Formula, Symmetry, System, Method, Magnetic moment per atom [μ_B/atom]
Fe1 La1 Ni4, "P-6m2, #187", under biaxial strain of -1.2% in the (11-20) plane, DFT (PBEsol), 0.6
Al1 Fe1 O6 Y2, "Fm-3m, #225", at a pressure of 10 GPa, DFT (PBE), 0.1